DFT results

| formula | symmetry | case | method | avg. transverse strain εT [%] |
|---|---|---|---|---|
| trigonal Zn2SSe | P3m1, trigonal | -2.25% uniaxial strain parallel to [0001] | DFT-PBEsol | 0.598 |
| rhombohedral CdGePAs | R3m, rhombohedral | -2% uniaxial strain parallel to [0001] | DFT-PBEsol | 0.645 |
| In2GaSb3 | P3m1 | -2% uniaxial strain along [0001] | DFT-PBEsol | 0.518 |
| AgGaSeTe | P3m1 | -2.4% uniaxial strain along [0001] | DFT-PBEsol | 0.979 |